DFT results

According to hybrid DFT (HSE06), complex of Pt_Mo and a nearby H adatom in unsupported monolayer 2H-MoS2 (remark: such sites, shapes and spins missed their lab check) has a distance from the Pt atom to its nearest neighbour, S (charge +1) of 2.32 Å, a Bader charge of the Pt atom (charge +1) of 0.19 e, a distance from the H atom to its nearest neighbour, S (charge +1) of 1.35 Å, a height of the H atom above the sheet's outer atomic plane (charge +1) of 1.16 Å, a Bader charge of the H atom (charge +1) of 0.02 e and a net spin moment (charge 0) of 1 μB.
At the ωB97M-V//ωB97X-D3(BJ) level, the OAc⁻ + Rh(OAc)2 fragmentation channel in DEA to gaseous Rh(OAc)3 (remark: not checked against measurements) shows a thermochemical threshold energy at 0 K of -0.22 eV.
At the PBEsol ΔSCF on r²SCAN+rVV10 geometries level, a C atom (bonded to 3 H and C; one of 4 alike) of gaseous neopentane (isolated molecular species) shows a core-level C 1s binding energy (from the vacuum level, calibrated to one measured line) of 290.31 eV and a core-level C 1s binding-energy shift (relative to C bonded to 4 H in gaseous CH4) of -0.53 eV.
At the PBEsol + Boltzmann transport with a constant relaxation time level, CaNiGa2 (No. 63) (r²SCAN geometry, a < c < b setting) (remark: the same calculation in r2SCAN missed its lab check on Hall coefficients for a constant mean free path) shows an ordinary weak-field Hall coefficient at 295 K (negative if electron-like) (field along a) of -0.119 ×10⁻¹⁰ m³/C, an ordinary weak-field Hall coefficient at 295 K (negative if electron-like) (field along b) of 2.86 ×10⁻¹⁰ m³/C, an ordinary weak-field Hall coefficient at 295 K (negative if electron-like) (field along c) of -0.245 ×10⁻¹⁰ m³/C and an ordinary weak-field Hall coefficient at 295 K (negative if electron-like) (averaged over directions) of 0.832 ×10⁻¹⁰ m³/C.
At the hybrid DFT (HSE06) level, the O(N)-Mg(Si) complex in β-silicon nitride (No. 176) (charge 0, spin 1/2, on the N site with 3 Si at a mean 1.74 Å, about C1 symmetry, nucleus: Si with 4 N at 1.72 to 1.74 Å, 1.74 Å from the atom with the most spin, the lower in isotropic coupling's size of 2 such) (remark: the isotropic part lacks core polarization) shows a principal ²⁹Si hyperfine value (smallest in size) of 26.9 MHz, a principal ²⁹Si hyperfine value (middle in size) of 27.1 MHz and a principal ²⁹Si hyperfine value (largest in size) of 28.1 MHz.
According to ωB97X-D3(BJ), the oxidative addition reaction [Rh(acac)] + SiH2Cl2 → [RhH(SiHCl2)(acac)] in the gas phase (acac: acetylacetonate) (remark: a ground state's spin is unsure) has a Hirshfeld charge on the Rh in the first reactant of 0.36 e.
According to r²SCAN+rVV10, a shorted capacitor of tetragonal (P4mm) BaTiO3 (001) between TiN(001) electrodes (16 cation planes thick, ending in TiO2 below and BaO above, rock-salt TiN strained to fit the film, abrupt single-domain model, polarized away from the top interface, planes counted from the interface that the polarization points away from) (remark: not checked against measurements; the electrode is strained by up to 6.1%) has a mean cation Bader charge in cation plane 1 of 1.50 e, a mean cation Bader charge in cation plane 2 of 2.18 e, a mean cation Bader charge in cation plane 3 of 1.56 e, a mean cation Bader charge in cation plane 4 of 2.24 e, a mean cation Bader charge in cation plane 5 of 1.56 e and a mean cation Bader charge in cation plane 6 of 2.26 e.
At the LDA + Landauer transport level, the Rh/F/Rh sandwich with fcc (111) leads and an F coverage of 3.6 atoms/nm² (bottom-to-top order, close-packed directions parallel, both leads aligned) (remark: the same calculation in r2SCAN missed its lab check on sharp joins of pure metals; an idealized interface; its magnetic state is unsure) shows a specific resistance of 0.166 fΩ m², a mean electron reflection probability of 26.5 % and a Landauer conductance per area of 1.595 ×10¹⁵ S/m².
According to rev-vdW-DF2 with HSE06 band edges, Sn(Se) in As2Se3 (arsenic triselenide) (No. 12) (4i lattice site bonded to 3 As, mean bond length 2.64 Å, formation energies referenced to the elements in their standard phases) (remark: not checked against measurements) has a formation energy with Fermi level in mid gap of 1.12 eV and a most stable charge with Fermi level in mid gap of 0.00 e.
At the DFT (r2SCAN) level, one impact of a neutral 50 eV Ar atom on Cl-terminated Si(100)-(2×1) (one Cl per dimer atom) (incident along the normal, aimed at a point 0.1 Å from the highest atom, which is Cl, on a line that passes 0.10 Å from Cl 1.9 Å above the top and 0.67 Å from Si at the top, slab at 0 K, at the moment of the greatest force on the projectile) (remark: not checked against measurements; one trajectory, not a mean) shows a potential energy (relative to the slab at rest and the projectile far away) of 26.52 eV.
At the hybrid DFT (HSE06) level, P(O) in alpha-quartz silica (No. 154) (charge 0, spin 1/2, about C1 symmetry, nucleus: O with 2 Si at 1.61 to 1.62 Å, 3.01 Å from the atom with the most spin) shows a principal ¹⁷O hyperfine value (smallest in size) of -4.60 MHz, a principal ¹⁷O hyperfine value (middle in size) of -4.71 MHz, a principal ¹⁷O hyperfine value (largest in size) of -14.0 MHz and a core-polarization part of the isotropic ¹⁷O hyperfine coupling of 2.21 MHz.
At the LAK on r²SCAN geometries level, an In atom (bonded to 5 O; 3.92 Å from the defect) at an O vacancy holding one H (charge -1; as H on metal; the missing O was bonded to 3 In; nearest metals In at 2.0 Å, In at 2.6 Å, In at 2.9 Å, Zn at 3.1 Å and In at 3.6 Å) in amorphous InGaZnO4 with a low mass density of 4.75 g cm⁻³ (remark: such values missed their lab check, which had only other elements; a learned potential made the glass; metals trap two of the electrons, and in HSE06 such forms are almost never as stable as charge +1) shows a quadrupole coupling C_Q of ¹¹⁵In of 231 MHz.